V2NiCu (P4/mmm) by MACE-MPA-0 (machine-learned potential) => ΔH_f -0.02 eV/atom
Sr2Mg2GaSn (Pmc21) by PET-OMat-S (machine-learned potential) => ΔH_f -0.43 eV/atom
Ag2 Cl1 F2 (Fddd, orthorhombic) by SevenNet-l3i5 (machine-learned potential) => ΔH_f -0.88 eV/atom
LiSn3BiTe5 (R3m) by PET-OMAD-S (machine-learned potential) => ΔH_f -0.38 eV/atom
Ag2 Au5 (C2/c, monoclinic) by PET-MAD-S 1.6 (machine-learned potential) => ΔH_f -0.02 eV/atom
Co2 Nb1 Sb2 Sc1 (Pmn2_1, orthorhombic) by HSE06 => ΔH_f -0.58 eV/atom
Ge1 Sn2 Zr6 (P-62m, hexagonal) by TM => ΔH_f -0.74 eV/atom
Ge3 Hf4 Ni4 Si5 (Cm, monoclinic) by r2SCAN => ΔH_f -0.53 eV/atom
Hf1 N1 Ti1 Zn1 (Cmcm, orthorhombic) by r²SCAN+rVV10 (remark: doubtful: it includes the strain energy of another functional's geometry) => ΔH_f -1.24 eV/atom
Cd4 Hg1 S1 Se4 (Imm2, orthorhombic) by r2SCAN => ΔH_f -0.66 eV/atom
Pt3Cu4 (I4/mmm) by PET-OMat-S (machine-learned potential) => ΔH_f -0.11 eV/atom
PbSn5Se6 (C2/m) by PET-MAD-S 1.6 (machine-learned potential) => ΔH_f -0.46 eV/atom